## Hf$_{0.5}$Zr$_{0.5}$O$_2$ in the tetragonal P42/nmc phase with 3.12% tellurium substitution on the cation sublattice, fully relaxed, single Zr$_{16}$Hf$_{15}$TeO$_{64}$ SQS
r²SCAN+rVV10 results
effective coordination number around Te: 4.7
average bond length of Te: 2.072 angstrom
effective coordination number around Hf: 6.5
average bond length of Hf: 2.137 angstrom
effective coordination number around Zr: 6.6
average bond length of Zr: 2.150 angstrom